Simulation summary

1. the gas-phase ligand exchange Mo(CH2CHCH2)Cp(CO)2 + AlI3 → MoCpI(CO)2 + Al(CH2CHCH2)I2: ωB97X-D3(BJ) entropy of the singlet transition state for step 1 of 2 relative to the separated reactants at 298 K and 1 bar -194.4 J/(mol K), zero-point vibrational energy (ZPVE) of the transition state relative to the separated reactants for singlet step 1 of 2 1.4 kJ mol⁻¹